DFT results

compound & case & functional & remark & minimum H-Ta distance between adsorbate H and surface Ta [angstrom] & largest Si-H bond length change, adsorbed minus free molecule [angstrom] & largest C-H bond length change, adsorbed minus free molecule [angstrom] \\
\hline
SiHMe3 adsorbed on bare θ-TaN(0001), ending in Ta & undissociated, 1.12 molecules/nm² & r2SCAN+rVV10 & the surface is metastable, as it has a lower form; at best metastable, as a reacted form is lower in r2SCAN+rVV10 & 2.05 & 0.151 & 0.016 \\